DFT results

a free-standing (110) film of 6 cation layers cut from tetragonal (P42/nmc) ZrO2 (indexed on a 3.6 × 3.6 × 5.2 Å cell, with 2 × (O added as a peroxide) on each face per 26 Å² cell) was studied in r2SCAN+rVV10 (remark: not checked against measurements), where its mean bond length of peroxide O bound to 2 cations (at the surface) equals 2.32 Å and its mean Bader charge of peroxide O bound to 2 cations (at the surface) equals -0.69 e.